An In atom (with a share of the trapped electrons; neighbours O at 2.09, 2.18, 2.23 and 2.28 Å; nearest metal Zn at 2.81 Å; 1.86 Å from the defect) at an O vacancy (charge 0; the missing O was bonded to 2 In and 1 Zn; nearest metals Zn at 1.6 Å, In at 1.9 Å, In at 1.9 Å, Ga at 3.3 Å and Zn at 3.6 Å) in a-InGaZnO4 (cooling rate 3 K/ps) was studied in DFT (r2SCAN) (remark: not checked against measurements; a learned potential made the glass; with the core hole its sign may differ), where its In 1s XPS binding energy shift (initial-state approximation) referenced to the mean of all In sites in the defect-free film equals 0.49 eV and its defect-induced initial-state shift in the In 1s binding energy of the same atom equals 0.50 eV.